DFT results

Formula, Space group, Functional, Result
Al₂BN₂P, #44, PET-OMat-S (machine-learned potential), "lowest Γ-point phonon frequency excluding acoustic modes (imaginary reported as negative) 253.2 1/cm; κl,avg (300 K) 88.18 W/mK; direction-averaged lattice contribution to the thermal conductivity at 300 K with every element isotopically pure 89.04 W/mK"
SiTaTi, #139, OFR2, DOS near EF (about ±0.2 eV) 0.579 states/eV per atom